compound & symmetry & theory & result \\
\hline
Bi$_2$SF$_4$ & #136 & r2SCAN & average Bader charge of Bi 2.05 e; average Bader charge of S -1.00 e; average Bader charge of F -0.77 e \\
C$_7$H$_4$Cl$_4$FGaO & #11 & r2SCAN+rVV10 & average Bader charge of Ga 1.72 e; average Bader charge of H 0.12 e; average Bader charge of C 0.23 e; average Bader charge of O -1.22 e; average Bader charge of Cl -0.49 e; average Bader charge of F -0.68 e \\
Ag$_3$TaTe$_4$ & #215 & r2SCAN+rVV10 & average Bader charge of Ag 0.05 e; average Bader charge of Ta 1.40 e; average Bader charge of Te -0.39 e \\
CuTaS$_3$ & #11 & r2SCAN+rVV10 & average Bader charge of Cu 0.54 e; average Bader charge of Ta 2.08 e; average Bader charge of S -0.87 e \\
Y$_2$MnCrO$_6$ & #14 & r2SCAN+U & average Bader charge of Y 2.24 e; average Bader charge of Mn 1.80 e; average Bader charge of Cr 1.85 e; average Bader charge of O -1.35 e \\
Ni$_3$AgSi$_6$ & #166 & r2SCAN & average Bader charge of Ni -1.01 e; average Bader charge of Ag -0.05 e; average Bader charge of Si 0.51 e \\
La$_5$O$_4$(TeO$_3$)$_2$Cl$_3$ & #12 & r2SCAN & average Bader charge of La 2.18 e; average Bader charge of Te 2.35 e; average Bader charge of Cl -0.78 e; average Bader charge of O -1.32 e \\
CaPtP & #198 & r2SCAN & average Bader charge of Ca 1.43 e; average Bader charge of Pt -0.93 e; average Bader charge of P -0.50 e \\
NbPt2Cu & I4/mmm & r2SCAN & average Bader charge of Nb 1.58 e; average Bader charge of Pt -0.84 e; average Bader charge of Cu 0.09 e \\
Li$_2$Mg$_2$MnFe(PO$_4$)$_4$ & #1 & r2SCAN+U & average Bader charge of Li 0.91 e; average Bader charge of Mg 1.78 e; average Bader charge of Mn 1.93 e; average Bader charge of Fe 2.02 e; average Bader charge of P 3.87 e; average Bader charge of O -1.55 e \\
NaGeCl$_3$ & #14 & r2SCAN+rVV10 & average Bader charge of Na 0.89 e; average Bader charge of Ge 1.16 e; average Bader charge of Cl -0.68 e \\
Ti$_6$CuP$_2$ & #189 & r2SCAN & average Bader charge of Ti 1.05 e; average Bader charge of Cu -2.15 e; average Bader charge of P -2.07 e \\
FrP$_2$IO$_8$ & #12 & r2SCAN & average Bader charge of Fr 0.94 e; average Bader charge of P 3.84 e; average Bader charge of I 2.83 e; average Bader charge of O -1.43 e \\
Ba$_2$LaTeO$_6$ & #87 & r2SCAN & average Bader charge of Ba 1.59 e; average Bader charge of La 2.07 e; average Bader charge of Te 2.74 e; average Bader charge of O -1.33 e \\
La$_3$Mg$_3$Pt$_2$Au & #189 & r2SCAN & average Bader charge of La 1.37 e; average Bader charge of Mg 1.33 e; average Bader charge of Pt -2.46 e; average Bader charge of Au -3.18 e \\
Sr3Ag2Ga9 & Immm & r2SCAN & average Bader charge of Sr 1.33 e; average Bader charge of Ag -0.40 e; average Bader charge of Ga -0.35 e \\
In$_3$Ga$_{12}$Sn & #123 & r2SCAN & average Bader charge of In 0.20 e; average Bader charge of Ga -0.05 e; average Bader charge of Sn 0.05 e \\
KCoAu$_3$(CN)$_6$ & #149 & r2SCAN & average Bader charge of K 0.88 e; average Bader charge of Co 1.49 e; average Bader charge of Au 0.34 e; average Bader charge of C 0.89 e; average Bader charge of N -1.45 e \\
ZrPd$_2$Cd & #225 & r2SCAN & average Bader charge of Zr 1.74 e; average Bader charge of Pd -0.95 e; average Bader charge of Cd 0.15 e \\
Zr$_5$FeBi$_2$ & #55 & r2SCAN & average Bader charge of Zr 1.09 e; average Bader charge of Fe -2.15 e; average Bader charge of Bi -1.66 e \\
ordered CoGa$_{0.5}$Al$_{0.5}$ & #225 & r2SCAN & average Bader charge of Co -1.09 e; average Bader charge of Ga 0.18 e; average Bader charge of Al 2.00 e \\
NiSbBO5 & C2/c, #15 & r2SCAN+U & average Bader charge of Ni 1.37 e; average Bader charge of Sb 3.15 e; average Bader charge of B 2.43 e; average Bader charge of O -1.39 e \\
FeV$_6$Sb$_3$O$_{24}$ & #146 & r2SCAN+U & average Bader charge of Fe 2.06 e; average Bader charge of V 2.34 e; average Bader charge of Sb 3.21 e; average Bader charge of O -1.07 e \\
NiCl$_6$F$_2$ & #12 & r2SCAN+U+rVV10 & average Bader charge of Ni 1.45 e; average Bader charge of Cl -0.01 e; average Bader charge of F -0.71 e \\